First-principles data

SiO on tetragonal MoSi2(112) with Si termination | rev-vdW-DF2 (remark: the surface itself rearranges) | zero-point energy change on adsorption 0.04 eV | net Bader charge on the adsorbate -0.86 e | work function change on adsorption (one adsorbate per 1.24 nm²) 0.19 eV | highest harmonic wavenumber of the adsorbate 620 cm-1
SiH3Cl/IrSi(011), Si-terminated, axes b < a < c | rev-vdW-DF2 (remark: some starts fell apart, so it may be short-lived) | zero-point energy change on adsorption 0.01 eV | net Bader charge on the adsorbate 0.02 e | work function change on adsorption (one adsorbate per 1.57 nm²) -0.32 eV | highest harmonic wavenumber of the adsorbate 2207 cm-1
BCl3 adsorbate on Ir(111) | rev-vdW-DF2 | zero-point energy change on adsorption -0.01 eV | net Bader charge on the adsorbate -0.22 e | work function change on adsorption (one adsorbate per 1.03 nm²) -0.01 eV | highest harmonic wavenumber of the adsorbate 762 cm-1
Si(CH3)3(N(C(CH3)(NCH3))(CH3)) adsorbed on Ru(0001) | rev-vdW-DF2 | zero-point energy change on adsorption -0.02 eV | net Bader charge on the adsorbate -0.43 e | work function change on adsorption (one adsorbate per 1.59 nm²) -1.13 eV | highest harmonic wavenumber of the adsorbate 3037 cm-1